According to r2SCAN, Mg2Ag2Zn (#12) has a states at the Fermi level of 0.27 per eV per atom.